First-principles data

* HfCp2Cl2 adsorbed on diamond(100)-(2×1), with one H on each dimer atom, molecular adsorption, coverage 0.99 nm⁻²: r2SCAN+rVV10 distortion energy of the surface on adsorption 0.00 eV, adsorbate preparation energy 0.00 eV, interaction energy (E_int) of the distorted fragments, adsorbate and surface -0.60 eV, ΔE_c,nl on adsorption (nonlocal dispersion term) -0.52 eV